1. freestanding (001)-oriented film of θ-phase Al2O3 (C2/m, 6 cation layers thick), indices based on a 11.8 × 2.9 × 5.6 Å unit cell, 2×1 supercell, coverage of 2 H2O per 34 Å² on each side: PBEsol on r²SCAN+rVV10 geometries (remark: not checked against measurements) ΔE vs. bulk α phase (R-3c) + free H2O at 0 K 50.5 meV per cation, energy of the crystal that it was cut from relative to the bulk α (corundum, R-3c) phase 94.7 meV per cation